The neutral O vacancy (V_O) (site 1 of 3) in PbGe3O8 [Immm, orthorhombic] (24-atom cell, from the pure elements) was studied in GGA-PBEsol (remark: doubtful), where its formation energy equals 2.1 eV. A (11-20)-oriented surface of ReIrLi2O6 [R-3, rhombohedral] (7.7 Å film) was studied in DFT-LDA, where its calculated bandgap equals 0.0 eV. A (010)-oriented surface of Pt3Ge [C2/m, monoclinic] (3.9 Å film) was studied in PET-MAD-S 1.6 (machine-learned potential), where its γ_surf equals 1.8 J m-2. Within GGA-PBE, MoNbTaP3 [Amm2, orthorhombic] is found to have a V/N of 16 Å³ per atom. Within HSE, the (010) surface of CuGaSSe [Cc] (3.8 Å film) is found to have an IP of 6.3 eV. Within GGA-PBE, a (100)-oriented surface of AgYTe2 [P-421m, tetragonal] (10.4 Å film) is found to have an electron affinity of 4.5 eV. Within revPBE, diamond-cubic Ge [Fd-3m, cubic] is found to have a DOS within ~0.4 eV of EF of 0.029 states/eV per atom. Within r²SCAN, a neutral Ge-on-W antisite (next to 3 Ge and 7 Si) in W3GeSi5 [Fmm2] (27-atom cell) is found to have an average nearest-neighbor outward relaxation at the defect site of 0.056 Å and a maximum displacement of a host atom from its unrelaxed position of 0.084 Å. Within GGA-PBE, a (010)-oriented surface of InGa3N4 [Cm, monoclinic] (6.6 Å film) is found to have an average nearest-neighbor distance ⟨dNN⟩ of 1.927 Å, a film thickness (nucleus to nucleus) of 5.222 Å and a shortest interatomic distance of 1.857 Å. Within GGA-PBE, a neutral C antisite on the N site (C_N) in ZrHfCN [R3m, rhombohedral] (28-atom cell, from the pure elements) is found to have a formation energy of 1.6 eV. Experiment gives Zn0.6Mg0.4O (alloy, wurtzite, P63mc) an optical gap of 4.35 eV (film, 298 K, approximate, excitonic absorption edge, barrier layers, optical transmittance). Al substituting for Zn (site 3 of 3) in Mg2Zn3O5 [R3m] (11.1% Al) was studied in GGA-PBEsol, where its calculated largest Eg near the Fermi energy equals 1.180 eV and its calculated E_LUMO − E_HOMO equals 0.000 eV. Within optB88-vdW, a sheet of Sc2SeTe2 [R-3m, rhombohedral] (1 layer) is found to have an electron affinity of 5.1 eV. ZrHfAl4C5 [R3m, rhombohedral] was studied in SevenNet-l3i5 (machine-learned potential), where its heat of formation equals -0.4 eV per atom. Within GGA-PBEsol, a (110)-oriented surface of half-Heusler FeTiSb (8.3 Å film) is found to have a DOS within ~0.2 eV of EF of 0.821 states/eV per atom, a spin polarization near EF of -27.32 % and a largest local magnetic moment (spin contribution) of 1.646 Bohr magnetons. The (100) surface of Cu3Al [Pmmn] (4.2 Å film) was studied in GGA-PBE, where its γ_surf equals 1.2 J m-2. A (11-20)-oriented surface of MgSiN2 [P3m1, trigonal] (4.7 Å film) was studied in GGA-PBE, where its electron affinity equals 3.6 eV.